First-principles data

compound  case  method  remark  result
the reaction Pt(CH3)3(Cp)* → Pt(CH3)3* + (Cp)* on Si-terminated PtSi(011) (axes b < a < c) precovered with 2.5 H per nm²  1.58 nm² cell  rev-vdW-DF2  this method missed its lab check on clean surfaces' barriers; the path may rise further; only an estimate, as no saddle converged  forward barrier Ea,fwd, referenced to the adsorbed reactant 0.35 eV
SiH2I2* → SiHI2* + H* on tetragonal MoSi2(112), Si-terminated, 1.8 C6H6 nm⁻² precoverage  slab cell with a surface area of 1.65 nm²  RPBE//rev-vdW-DF2  the reactant is unbound in this method, so this means little  forward barrier Ea,fwd, referenced to the adsorbed reactant 0.38 eV
reaction Co(acac)3* → Co(acac)2* + acac* on Si-terminated CoSi2(111) precovered with 2.0 acac per nm²  1.49 nm² cell, acac: acetylacetonate  optB88-vdW//rev-vdW-DF2  the same calculation in rev-vdW-DF2 missed its lab check on clean surfaces' barriers; the surface itself rearranges; a lower path may have been missed; DFT didn't follow the whole path  forward barrier Ea,fwd, referenced to the adsorbed reactant 1.45 eV; apparent activation energy relative to the gas-phase reactant 0.14 eV
the reaction CHC(O)CO* → CHCO* + CO* on Ir(100)  -  RPBE//rev-vdW-DF2  -  forward barrier Ea,fwd, referenced to the adsorbed reactant 0.06 eV
CH3CHCH2N(CH3)CH3_ads → CH3CHCHN(CH3)CH3_ads + H_ads on aluminum-terminated Ni2Al3(10-11)  -  RPBE//rev-vdW-DF2  -  forward barrier Ea,fwd, referenced to the adsorbed reactant 1.13 eV
reaction Ni(iPr-amd)2* → Ni(CH3CH(CH3)NC(CH2)NCH(CH3)CH3)(iPr-amd)* + H* on Ni/Si-terminated NiSi(111) precovered with 3.9 Cl per nm²  1.54 nm² cell, iPr-amd: N,N'-diisopropylacetamidinate  rev-vdW-DF2  this method missed its lab check on clean surfaces' barriers; the surface itself rearranges; the layer rearranges into a higher form than its reference, and a lower one may exist; an adsorbed state may be short-lived; the saddle has no imaginary mode on a rigid slab; the search may have missed a lower arrangement of the layer  forward barrier Ea,fwd, referenced to the adsorbed reactant 1.47 eV
the reaction AlCl3* → AlCl2* + Cl* on Al/Ni-terminated NiAl(110) precovered with 3.7 (Cp) per nm²  1.64 nm² cell  rev-vdW-DF2  this method missed its lab check on clean surfaces' barriers; an adsorbed state may be short-lived; the saddle has no imaginary mode on a rigid slab  forward barrier Ea,fwd, referenced to the adsorbed reactant 1.17 eV
the reaction SiH2I2* → SiH2I* + I* on Si-terminated TaSi2(10-12) precovered with 9.2 Cl per nm²  1.53 nm² cell  r2SCAN+rVV10//rev-vdW-DF2  the same calculation in rev-vdW-DF2 missed its lab check on clean surfaces' barriers; the surface itself rearranges; the layer rearranges into a lower form than its reference; it may split as it lands; the layer has a lower arrangement that the search missed; the barrier may be too high, as the path starts above the reactants' lowest state; counts from the reactant's rearranged layer; the top may be too high, as its layer is in a higher form than the reactant's; may include a further rebuilding of the surface; the layer is metastable; DFT didn't follow the whole path  forward barrier Ea,fwd, referenced to the adsorbed reactant 2.72 eV
*MoBr4 → *MoBr3 + *Br on CO*-precovered Mo(110), 10.7 CO* nm⁻²  slab cell with a surface area of 1.12 nm²  r2SCAN+rVV10//rev-vdW-DF2  the same calculation in rev-vdW-DF2 missed its lab check on clean surfaces' barriers; it may split as it lands; a ligand has nearly left the adsorbed molecule  forward barrier Ea,fwd, referenced to the adsorbed reactant 0.41 eV
reaction HfHCpCl* → HfHCl* + (Cp)* on Hf/N-terminated HfN(100)  -  optB88-vdW//rev-vdW-DF2  the same calculation in rev-vdW-DF2 missed its lab check; close to its periodic image, so may depend on the cell's size; a much lower path may exist; DFT didn't follow the whole path  forward barrier Ea,fwd, referenced to the adsorbed reactant 1.40 eV
Ru(PF3)5(a) → Ru(PF3)4(a) + PF3(a) on Ru(0001) precovered with 5.7 × 10¹⁴ NH/cm²  slab cell with a surface area of 1.59 nm²  rev-vdW-DF2  this method missed its lab check on clean surfaces' barriers; only an estimate, as no saddle converged  forward barrier Ea,fwd, referenced to the adsorbed reactant 1.04 eV; apparent activation energy relative to the gas-phase reactant 0.46 eV
reaction HCl* → Cl* + H* on Ru/Si-terminated CsCl-type RuSi(110) precovered with 8.2 Cl per nm²  slab cell with a surface area of 0.97 nm²  optB88-vdW//rev-vdW-DF2  the same calculation in rev-vdW-DF2 missed its lab check on clean surfaces' barriers; the surface itself rearranges; the layer has a lower arrangement that the search missed; the layer rearranges into a higher form than its reference, and a lower one may exist; the search may have missed a lower arrangement of the layer  forward barrier Ea,fwd, referenced to the adsorbed reactant 0.59 eV
the reaction Al(N(CH3)2)2(EtCp)* → Al(N(CH3)2)(EtCp)* + N(CH3)2* on Al-terminated RuAl(100)  -  optB88-vdW//rev-vdW-DF2  the same calculation in rev-vdW-DF2 missed its lab check; an adsorbate's ring lies on the surface, and has nearly left its metal  forward barrier Ea,fwd, referenced to the adsorbed reactant 0.88 eV
surface Ti–N(CH3)2 bond scission, Ti(N(CH3)2)3* → Ti(N(CH3)2)2* + N(CH3)2*, on Si/Ti-terminated Ti5Si3(0001)  -  optB88-vdW//rev-vdW-DF2  the same calculation in rev-vdW-DF2 missed its lab check; the program warned about an electronic state  forward barrier Ea,fwd, referenced to the adsorbed reactant 0.41 eV
surface reaction TaBr5* → TaBr4* + Br* over Al-terminated Al3Ta(110) with a preadsorbed Br density of 7.2 per nm²  slab cell with a surface area of 1.4 nm²  r2SCAN+rVV10//rev-vdW-DF2  the same calculation in rev-vdW-DF2 missed its lab check on clean surfaces' barriers; the surface itself rearranges; the layer has a lower arrangement that the search missed; the layer rearranges into a higher form than its reference, and a lower one may exist; may include a further rebuilding of the surface; only an estimate, as no saddle converged  forward barrier Ea,fwd, referenced to the adsorbed reactant 0.98 eV
reaction hfac* → CF3CCHC(CF3)O* + O* on Al/Cu-terminated θ-CuAl2(101)  hfac: hexafluoroacetylacetonate  rev-vdW-DF2  this method missed its lab check; the surface itself rearranges; further bonds break past the saddle  forward barrier Ea,fwd, referenced to the adsorbed reactant 0.42 eV
reaction Rh(hfac)(CO)2* → Rh(CF3C(O)CC(CF3)O)(CO)2* + H* on Rh(111) precovered with 7.6 H per nm²  1.57 nm² cell, hfac: hexafluoroacetylacetonate  optB88-vdW//rev-vdW-DF2  the same calculation in rev-vdW-DF2 missed its lab check on clean surfaces' barriers  forward barrier Ea,fwd, referenced to the adsorbed reactant 1.48 eV; apparent activation energy relative to the gas-phase reactant -1.61 eV; transition-state destabilization relative to the clean surface, both energies referenced to the gas (positive = less stable) 0.31 eV
cleavage of SiHCl3* into SiCl3* + H* on a δ-Ni2Si(100) slab (cell axes b < a < c) terminated by Ni and pre-covered by 5.7 Cl per nm²  slab cell with a surface area of 1.05 nm²  rev-vdW-DF2  this method missed its lab check on clean surfaces' barriers  forward barrier Ea,fwd, referenced to the adsorbed reactant 0.19 eV; apparent activation energy relative to the gas-phase reactant -0.74 eV; transition-state destabilization relative to the clean surface, both energies referenced to the gas (positive = less stable) 0.79 eV
surface reaction SiHCH3(ads) → SiCH3(ads) + H(ads) on ScSi(010) with mixed Sc/Si termination (c < a < b)  -  RPBE//rev-vdW-DF2  -  forward barrier Ea,fwd, referenced to the adsorbed reactant 0.54 eV
reaction Co(acac)3* → Co(acac)2* + acac* on Co/Si-terminated CoSi(100) precovered with 14.1 Si per nm²  1.56 nm² cell, acac: acetylacetonate  rev-vdW-DF2  this method missed its lab check on clean surfaces' barriers; the surface itself rearranges  forward barrier Ea,fwd, referenced to the adsorbed reactant 0.16 eV
reaction Al(C2H5)(acac)* → Al(acac)* + C2H5* on Al/Cu-terminated η2-CuAl(001) (axes b < c < a)  acac: acetylacetonate  optB88-vdW//rev-vdW-DF2  the same calculation in rev-vdW-DF2 missed its lab check; the barrier may be too low, as DFT didn't follow the whole path; a much lower path may exist  forward barrier Ea,fwd, referenced to the adsorbed reactant 1.76 eV
the reaction HCN* → CN* + H* on Al-terminated D023-ZrAl3(110)  -  rev-vdW-DF2  this method missed its lab check  forward barrier Ea,fwd, referenced to the adsorbed reactant 1.09 eV; apparent activation energy relative to the gas-phase reactant -0.78 eV
MoO2Br2* → MoOBr2* + O* on H-precovered, Si-terminated Mo3Si(110) (14.8 H/nm²)  slab cell with a surface area of 1.35 nm²  r2SCAN+rVV10//rev-vdW-DF2  the same calculation in rev-vdW-DF2 missed its lab check on clean surfaces' barriers; the layer rearranges into a higher form than its reference, and a lower one may exist; the barrier may be too high, as the path starts above the reactants' lowest state  forward barrier Ea,fwd, referenced to the adsorbed reactant 1.38 eV
reaction Ti(CH3)2Cp2* → Ti(CH3)2(Cp)* + (Cp)* on Si-terminated C49-TiSi2(021) (axes a < c < b)  -  RPBE//rev-vdW-DF2  the path may rise further; the barrier may be far too high, as the path may not begin at the reactant's lowest pose; only an estimate, as no saddle converged  forward barrier Ea,fwd, referenced to the adsorbed reactant 1.58 eV; apparent activation energy relative to the gas-phase reactant 1.58 eV